We ran PBEsol+D3 on AlPSSe3 in P1, triclinic and found that its V/N is 23.8 Å³ per atom.
When potassium indium bismuth chloride (K2InBiCl6) in R3, rhombohedral ([11-20], [0001] shear strain component = +1.12%) is calculated with BEEF-vdW, the energy difference ΔE with respect to the unstrained lattice is 0.085 meV per atom and the tangential stress is 0.060 GPa.